Calculated properties

Li6Ni2CuN3 (C2/m) by r²SCAN -> volume per atom 10.6 A^3/atom
NbRh4Si2 (P42/mnm) by r²SCAN -> volume per atom 14.5 A^3/atom
FeScSe3 (I41/amd) by r²SCAN+rVV10 -> max. atomic moment 3.62 Bohr magnetons, magnetic polarization J 0.00 T, magnitude of the spin polarization at the Fermi level 0.00 %, magnetic energy difference ΔE = E_other − EFM (lowest-energy other order) -260 meV per magnetic atom
Ni2InSb3 (Imm2, No. 44) by r²SCAN+rVV10 -> volume per atom 22.6 A^3/atom
MgSi(013) (P21/m, No. 11) by r²SCAN -> E_surf 0.66 J m-2
LiIr2H6 (Fm-3m, No. 225) by r²SCAN -> net magnetization 0.00 Bohr magnetons per atom
Sb2Se2S (P-3m1, No. 164) by r²SCAN+rVV10 -> ΔHf -0.27 eV per atom
Y3Sc4Rh6B8 (P6/mmm, No. 191) by r²SCAN -> D_calc 6.68 g/cm³, decomposition energy (negative if stable) 77 meV per atom, cohesive energy Ec 6.07 eV per atom, DOS at EF 0.33 per eV per atom
Al3O3N (R-3m, No. 166) by r²SCAN -> compression modulus 234 GPa
Tl2NiGeO5 (P1) by r²SCAN+U -> net magnetization 0.00 Bohr magnetons per atom
V2OCl4 (Pmmn, No. 59) by r²SCAN+U+rVV10 -> volume per atom 22.2 A^3/atom
MgZrSe3 (P63/mmc, No. 194) by r²SCAN+rVV10 -> D_calc 4.37 g/cm³, decomposition energy (negative if stable) 230 meV per atom, cohesive energy Ec 4.48 eV per atom
NaVS2(101) (I-42d, No. 122) by r²SCAN -> E_surf 0.46 J m-2
TiW7(112) (P4/mmm, No. 123) by r²SCAN -> E_surf 3.40 J m-2
Ti5Ge (P21/m, No. 11) by r²SCAN (remark: the magnetic order is undecided) -> max. atomic moment 0.67 Bohr magnetons, magnetic polarization J 0.00 T, magnitude of the spin polarization at the Fermi level 0.00 %
Ca7B2 (P4/mmm, No. 123) by r²SCAN (remark: the magnetic order is undecided) -> net magnetization 0.02 Bohr magnetons per atom
Bi2IrO5 (C2/m, No. 12) by r²SCAN+rVV10 -> max. atomic moment 0.31 Bohr magnetons, magnetic polarization J 0.00 T, magnitude of the spin polarization at the Fermi level 0.00 %, magnetic energy difference ΔE = E_other − EFM (lowest-energy other order) -18 meV per magnetic atom
SrAuSnF7 (Pma2, No. 28) by r²SCAN -> net magnetization 0.00 Bohr magnetons per atom
Zr2Nb4Fe7 (R-3m), (01-18) surface by r²SCAN -> E_surf 2.49 J m-2
NbB6 (R-3m, No. 166) by r²SCAN, harmonic -> lowest zone-center optical phonon frequency from r2SCAN (imaginary modes shown as negative) 191 cm-1, frequency of the top phonon branch at Γ at the r2SCAN level, ignoring LO-TO splitting 975 cm-1, lowest phonon frequency at cell-doubling wave vectors from r2SCAN (negative values denote imaginary modes) 126 cm-1, most negative vibrational frequency with the r2SCAN meta-GGA (0 if all frequencies are real) 0 cm-1, highest phonon frequency calculated with r2SCAN 975 cm-1, mean vibrational frequency from the r²SCAN functional 585 cm-1
Mn9Rh9C2 (P42/m, No. 84) by r²SCAN -> net magnetization 2.00 Bohr magnetons per atom
ZnGaGeN3 (Cc) by r²SCAN -> net magnetization 0.00 Bohr magnetons per atom
LaMoO3 (Pnma) by HSE -> computed bandgap energy 2.56 eV
CuSc2O3(TeO3) (P21/c) by r²SCAN -> volume per atom 12.5 A^3/atom